Simulation summary

When the complex formed by silicon-site germanium and a carbon vacancy in 4H-SiC is calculated with r2SCAN meta-GGA, the (2+/+) thermodynamic transition level above the valence band edge is 1.18 eV, the (+/0) thermodynamic transition level above the valence band edge is 1.40 eV, the (0/-) thermodynamic transition level above the valence band edge is 2.20 eV and the (-/2-) thermodynamic transition level above the valence band edge is 2.32 eV. We ran HSE06 hybrid DFT on the complex formed by aluminum-site hafnium and hydrogen at an interstitial site in theta-Al2O3 and found that its (2+/0) thermodynamic transition level above the valence band edge is 3.43 eV, its (2+/0) thermodynamic transition level below the conduction band edge is 3.14 eV, its (0/-) thermodynamic transition level above the valence band edge is 6.15 eV, its (0/-) thermodynamic transition level below the conduction band edge is 0.42 eV, its (-/2-) thermodynamic transition level above the valence band edge is 6.50 eV and its (-/2-) thermodynamic transition level below the conduction band edge is 0.07 eV. We ran HSE06 hybrid DFT on magnesium-site vanadium in Mg2ZnO3 (magnesium zinc oxide) (Cmc2_1) (remark: further charges may be stable) and found that its (3+/2+) thermodynamic transition level above the valence band edge is 0.47 eV, its (3+/2+) thermodynamic transition level below the conduction band edge is 3.83 eV, its (2+/+) thermodynamic transition level above the valence band edge is 1.71 eV and its (2+/+) thermodynamic transition level below the conduction band edge is 2.59 eV. We ran r2SCAN with HSE06 band edges on Al on B's site in Al4B6O15 (R3) (site 9b at 0.2 0.14 0.66) (remark: further charges may be stable) and found that its (0/2-) thermodynamic transition level above the valence band edge is 6.17 eV and its (0/2-) thermodynamic transition level below the conduction band edge is 1.59 eV. We ran r2SCAN+rVV10 with HSE06 band edges on a bromine vacancy in Cs3Bi2Br9 perovskite (site 6i at 0.16 0.84 0.66) and found that its (+/0) thermodynamic transition level above the valence band edge is 1.87 eV, its (+/0) thermodynamic transition level below the conduction band edge is 1.27 eV, its (0/-) thermodynamic transition level above the valence band edge is 2.79 eV and its (0/-) thermodynamic transition level below the conduction band edge is 0.34 eV. When a titanium-on-strontium antisite defect in cubic SrTiO3 (Pm-3m) is calculated with HSE06 hybrid DFT (remark: further charges may be stable; The perfect crystal gains by a distortion that a defect or a carrier set off in another calculation, so it is probably unstable at 0 K, and these numbers are for the undistorted form), the (2+/+) thermodynamic transition level above the valence band edge is 2.64 eV and the (2+/+) thermodynamic transition level below the conduction band edge is 0.70 eV. We ran DD-RSH-CAM on a carbon vacancy in LiB13C2 (Imma) and found that its (-/2-) thermodynamic transition level above the valence band edge is 1.98 eV and its (-/2-) thermodynamic transition level below the conduction band edge is 1.64 eV. When Sn on As's site in Rb2AgAs3Se6 (P21/c) (site 4e at 0.34 0.54 0.37) is calculated with r2SCAN+rVV10 with HSE06 band edges, the (0/-) thermodynamic transition level above the valence band edge is 0.75 eV and the (0/-) thermodynamic transition level below the conduction band edge is 1.39 eV. When a selenium vacancy in ZnIn2TeSe3 (P1) (site 1a at 0.65 0.62 0.75) is calculated with r2SCAN+rVV10 with HSE06 band edges (remark: further charges may be stable), the (2+/0) thermodynamic transition level above the valence band edge is 0.23 eV, the (2+/0) thermodynamic transition level below the conduction band edge is 1.43 eV, the (0/2-) thermodynamic transition level above the valence band edge is 1.65 eV and the (0/2-) thermodynamic transition level below the conduction band edge is 0.01 eV. We ran r2SCAN+rVV10 with HSE06 band edges on arsenic-site oxygen in CuGa3As2Te2 (P-4m2) and found that its (+/-) thermodynamic transition level above the valence band edge is 0.26 eV and its (+/-) thermodynamic transition level below the conduction band edge is 0.67 eV. When the complex formed by nitrogen-site carbon and nitrogen-site carbon in BN (F-43m) is calculated with r2SCAN meta-GGA, the (+/0) thermodynamic transition level above the valence band edge is -0.12 eV, the (0/-) thermodynamic transition level above the valence band edge is 1.13 eV and the (-/2-) thermodynamic transition level above the valence band edge is 1.98 eV. When oxygen-site fluorine in Ag2W2O7 (silver tungsten oxide) (P-1) (site 2i at 0.17 0.51 0.7) is calculated with HSE06 hybrid DFT (remark: further charges may be stable), the (+/0) thermodynamic transition level above the valence band edge is 2.27 eV and the (+/0) thermodynamic transition level below the conduction band edge is 0.59 eV.